DFT results

* Na2VMoO4 (space group C2/m), +3% biaxial strain in the (010) plane, other dimensions held: GGA-PBEsol (remark: doubtful) mean nearest-neighbour distance 2.140 Å, shortest Mo–X distance (X in the first shell) 2.109 Å, maximum distance from Mo to its first-shell neighbors 2.121 Å
* cubic Ag2AuSn (space group #225), lattice parameters set to Ag2NiSn values: GGA-PBE mean nearest-neighbour distance 2.822 Å, mean bond length between the Au site and its 8 nearest neighbours 2.822 Å
* orthorhombic Zr3N2O3 (space group #36), +2% biaxial strain parallel to (100), zero out-of-plane strain: GGA-PBEsol mean nearest-neighbour distance 2.092 Å, shortest O–X distance (X in the first shell) 2.078 Å, maximum distance from O to its first-shell neighbors 2.361 Å
* monoclinic PdRuSi2 (space group #11), +2% biaxial strain parallel to (001), zero out-of-plane strain: GGA-PBE mean nearest-neighbour distance 2.455 Å, shortest Si–X distance (X in the first shell) 2.433 Å, maximum distance from Si to its first-shell neighbors 3.185 Å
* trigonal AlBP2 (space group #156), lattice parameters set to GaBP2 values: GGA-PBEsol mean nearest-neighbour distance 2.069 Å, mean bond length between the Al site and its 4 nearest neighbours 2.276 Å
* trigonal ordered W0.25Mo0.75N (space group #164), +4.5% biaxial strain parallel to (0001), zero out-of-plane strain: GGA-PBE mean nearest-neighbour distance 2.224 Å, shortest W–X distance (X in the first shell) 2.264 Å, maximum distance from W to its first-shell neighbors 2.264 Å
* tetragonal Sr3Hf3Al2C2 (space group #115), lattice parameters set to Ba3Hf3Al2C2 values: GGA-PBE mean nearest-neighbour distance 2.610 Å, Sr-site bond distance averaged over the first neighbor shell 3.144 Å
* trigonal Sn2S2SeTe (space group #156), +2.25% [11-20]/[1-100] shear strain: PBE+D3(BJ) mean nearest-neighbour distance 2.683 Å, shortest Te–X distance (X in the first shell) 2.919 Å, maximum distance from Te to its first-shell neighbors 2.926 Å
* orthorhombic TiTaCu6 (space group #25), +2.4% [100]/[001] shear strain: r²SCAN mean nearest-neighbour distance 2.525 Å, shortest Ti–X distance (X in the first shell) 2.565 Å, maximum distance from Ti to its first-shell neighbors 2.753 Å
* tetragonal Ge2ZrTiO8 (space group #111), lattice parameters set to Hf2ZrTiO8 values: GGA-PBE mean nearest-neighbour distance 1.954 Å, mean bond length between the Ge site and its 8 nearest neighbours 2.226 Å
* trigonal TiSi2C3 (space group #156), +3% [0001] uniaxial strain, lateral dimensions fixed: GGA-PBE mean nearest-neighbour distance 1.946 Å, shortest C–X distance (X in the first shell) 1.911 Å, maximum distance from C to its first-shell neighbors 2.149 Å
* trigonal In2Ga2Se3Te (space group #156), +1.5% [1-100]/[0001] shear strain: r2SCAN+D3(BJ) mean nearest-neighbour distance 2.583 Å, shortest Ga–X distance (X in the first shell) 2.438 Å, maximum distance from Ga to its first-shell neighbors 2.637 Å